Sr2Al2TiO7 (P-421m) | DFT-r2SCAN | formation enthalpy: -3.3 eV atom⁻¹
Gd2Mn2O7 (Fd-3m) | r2SCAN+U | formation enthalpy: -2.8 eV atom⁻¹
OsSbTe (Pbca) | r2SCAN+rVV10 | bulk modulus K: 132 GPa
CsBC2O6 (I-42d) | DFT-r2SCAN | calculated density: 2.92 g/cm³ | decomposition energy (negative if stable): -8 meV per atom | E_coh per atom: 5.74 eV atom⁻¹
ZrIBr (P31m) | DD-RSH-CAM with spin-orbit coupling | calculated band gap: 1.4 eV
CoS2 (P-3m1), double counting: fixed, kelvin: 600 | PBEsol+DMFT at 600 K with a fixed double counting | magnetic-ion contribution to the states at the poorer edge of the DMFT gap (0 if there is no gap or a wide band sets it): 0.00 %
CuInAlTe4 (C2221) | r2SCAN+rVV10 | formation enthalpy: -0.4 eV atom⁻¹
Be19SiO2N10 (P63/mmc), (10-10)-oriented surface | DFT-r2SCAN | surface formation energy: 1.1 J/m^2
LiGaGeSiN4 (Pc) | r2SCANh | formation enthalpy: -0.9 eV atom⁻¹
MgRu (P41) | DFT-r2SCAN (remark: the magnetic order is undecided) | maximum local magnetic moment: 0.33 μ_B | μ_0M: 0.00 T | magnitude of the spin polarization at the Fermi level: 0.00 % | FM stabilisation energy against the most favourable competing order: -2 meV per magnetic atom
BiSc2Se5 (C2/c) | r2SCAN+rVV10 | calculated band gap: 1.3 eV
SnPo (Fm-3m), (2 1 0)-oriented surface | r2SCAN+rVV10 | surface formation energy: 0.4 J/m^2
BaRu2O5 (Cmmm) | DFT-r2SCAN | formation enthalpy: -1.6 eV atom⁻¹
Mn2ZrGa (Fm-3m) | DFT-r2SCAN | formation enthalpy: -0.2 eV atom⁻¹
La3Th3PaO13 (R3m) | DFT-r2SCAN | V/N: 15 Å³/atom
Fe3O2F5 (Cc) | r2SCAN+U | calculated density: 4.35 g/cm³ | decomposition energy (negative if stable): 25 meV per atom
Zn2SnO3(CO3) (P21/m) | r2SCAN+rVV10 | calculated density: 5.37 g/cm³ | decomposition energy (negative if stable): 62 meV per atom | E_coh per atom: 4.83 eV atom⁻¹
SrZrNSF (P4/nmm) | DFT-r2SCAN | net magnetic moment μ: 0.0 μ_B/atom
Y3Sc4Zr3Rh6B14 (P6/mmm) | DFT-r2SCAN | V/N: 13 Å³/atom
TiZnSn6 (Pbcm) | DFT-r2SCAN | net magnetic moment μ: 0.0 μ_B/atom
ZnCoB2O5 (P-1) | r2SCAN+U | formation enthalpy: -2.1 eV atom⁻¹
GeSi2O2 (P21) | DFT-r2SCAN | net magnetic moment μ: 0.0 μ_B/atom
SrSb2 (P21/m) | HSE06 with spin-orbit coupling | calculated band gap: 0.1 eV
Ga(CO3)F (P2/c) | r2SCAN+rVV10 | V/N: 10 Å³/atom
TiTaF7 (Imma) | r2SCAN+U+rVV10 | calculated density: 4.17 g/cm³ | decomposition energy (negative if stable): 88 meV per atom | density of states at the Fermi level: 0.18 per eV per atom
FeF3 (P21/m), (010) surface | r2SCAN+U (remark: may be polar) | surface formation energy: 0.8 J/m^2
HoPdAs (Pnma) | DFT-r2SCAN | V/N: 19 Å³/atom
Ti2MoCr (C2/m) | DFT-r2SCAN | calculated density: 6.50 g/cm³ | decomposition energy (negative if stable): 53 meV per atom | E_coh per atom: 4.63 eV atom⁻¹ | density of states at the Fermi level: 0.92 per eV per atom
Tl4In2Se5 (P21/c), temperature: 300 | Boltzmann equation in r2SCAN+rVV10 | average phonon linewidth-to-frequency ratio at 300 K from the Boltzmann transport equation with r2SCAN: 8.34 %
Sb14B19N19Te14S7 (P3) | DFT-HSE06 | calculated band gap: 1.1 eV
YRhGaSb3 (P4mm) | r2SCAN+rVV10 | formation enthalpy: -0.7 eV atom⁻¹
LuIrO4 (Pnnm) | DFT-HSE06 | net magnetic moment μ: 0.0 μ_B/atom